Q: What does MACE-MPA-0 (machine-learned potential) give for PdNiSb4 (P2_1/c)?
A: The volume is 22.1 Å³ per atom.